DFT results

When substitutional fluorine (F(C)) in cubic diamond (C) (charge +2, spin 1/2, about C3v symmetry, nucleus: C with 4 C at 1.53 to 1.57 Å, 2.31 Å from the atom with the most spin, mean of 6 alike) is calculated with PBEsol on HSE06 geometries, the isotropic HFCC for ¹³C is 9.72 MHz, the b(¹³C) (where A∥ = a + 2b) is 1.55 MHz and the ∫(ρ↑ − ρ↓) dV over the atom's Voronoi cell is 0.013 electrons.

We ran PBEsol on HSE06 geometries on the oxygen–vacancy complex (O(C)–V(C)) in 4H-SiC (P6₃mc, hexagonal) (4H polytype, charge +1, spin 1/2, on the hexagonal site of C and the quasi-cubic site of C, about Cs symmetry, nucleus: C with 4 Si at 1.86 to 1.90 Å, 1.89 Å from the atom with the most spin, mean of 2 alike) and found that its isotropic HFCC for ¹³C is 5.72 MHz, its b(¹³C) (where A∥ = a + 2b) is 1.86 MHz and its ∫(ρ↑ − ρ↓) dV over the atom's Voronoi cell is 0.018 electrons.